Computed values

r²SCAN+rVV10 run on K3Bi3SnS8 (R-3m) finished: ab-plane effective electron mass = 0.49 m₀, electron effective mass along c = 0.70 m₀
r2SCAN meta-GGA run on Pb2HgO2(SO4) (C2) finished: effective mass of electrons at an angle of 9° to the crystallographic a axis = 0.65 m₀, effective electron mass at 9° to the ab-plane normal = 1.2 m₀, me* along b = 1.4 m₀
r²SCAN+rVV10 run on Mg2CdSb2 (P3m1) finished: ab-plane effective electron mass = 0.18 m₀, electron effective mass along c = 0.16 m₀
r2SCAN meta-GGA run on 6H-perovskite Ba3ZnOs2O9 finished: ab-plane effective electron mass = 6.3 m₀